Simulation summary

Q: What does r²SCAN+rVV10 give for Pd3PtInAl (Pmn21)?
A: The net spin moment is 0.0 Bohr magnetons per atom.

Task: estimate the r²SCAN result for HgZn34PtTe36 (Pmm2).
Answer: D_calc 5.80 g/cm^3, energy relative to competing phases 24 meV per atom, E_coh per atom 2.45 eV atom⁻¹ and density of states at the Fermi level 0.06 per eV per atom